DFT results

Li7BiSe2 (P6_3/mmc) by DFT-r2SCAN -> calculated E_gap 1.4 eV
alluaudite-type Na3In2(PO4)3, (100) slab by DFT-r2SCAN -> surface energy σ 0.8 J m-2